r2SCAN+SOC run on Ba5Ag(110) surface [No. 123], 11.7 Å film (remark: doubtful: it includes the strain energy of another functional's geometry) finished: surface energy = 0.33 J/m2
PBEsol run on CrRh2Te4(001) surface [No. 12], 17.8 Å film finished: mean distance to the nearest neighbour = 2.609 Å, distance between the film's outermost nuclei = 16.88 Å, shortest distance between two atoms = 2.549 Å